According to HSE, a neutral Se_Rh center in LaRh6Se8 [R-3] (30-atom supercell, elemental reference states) (remark: doubtful: it includes the strain energy of another functional's geometry) has an E_f of 1.73 eV.
According to MACE-MPA-0 (machine-learned potential), BaIrS2 [Cmcm] has a V/N of 24.6 Å^3/atom.